First-principles data

## VB on O-terminated diamond(110)
r2SCAN results
interfacial energy σ: -1.44 J/m2

## YSn3 on AlGaN2(0001)
r2SCAN results
interfacial energy σ: 0.06 J/m2

## ErSb/Ga₂AsSb(001) interface
r2SCAN results
interfacial energy σ: 0.47 J/m2

## Tl/GaN(0001̄) interface
r2SCAN results
interfacial energy σ: 1.61 J/m2

## CaSi₂/ZnO(0001) interface
r2SCAN results
interfacial energy σ: -4.06 J/m2

## NiSi₂/CdZnTe₂(110) interface
r2SCAN results
interfacial energy σ: 1.03 J/m2

## TiAl/InAlAs₂(001) interface
r2SCAN results
interfacial energy σ: 0.34 J/m2

## Sc₂Pt/6H-SiC(0001̄) interface
r2SCAN results
interfacial energy σ: 1.30 J/m2